Simulation summary

| crystal | space group | system | functional | remark | harmonic vibrational frequency shift on substituting ¹⁰B for the defect's ¹¹B [cm^-1] |
|---|---|---|---|---|---|
| quartz (SiO2) | P3_221, #154 | defect pair of a substitutional boron impurity at the silicon site and a hydrogen interstitial, charge 0, C1 symmetry, local vibrational mode: the 5th highest of 7, in a phonon gap | r²SCAN | its lab check passed, but had no case like this | 5.5 |